Simulation summary

compound	space group	theory	E_form [eV/atom]
Cs2HgSnF6	Fm-3m	r2SCAN	-2.62